Within optB86b-vdW, AuCu3-type ThSn3 (-3% biaxial strain in the (001) plane) is found to have an average in-plane normal stress (+ tensile, − compressive) of -2.642 GPa. Within PBE, Si1 Yb1 [Cmcm, #63] (+3% biaxial strain in the (100) plane, other dimensions held) is found to have an average in-plane normal stress (+ tensile, − compressive) of 3.542 GPa.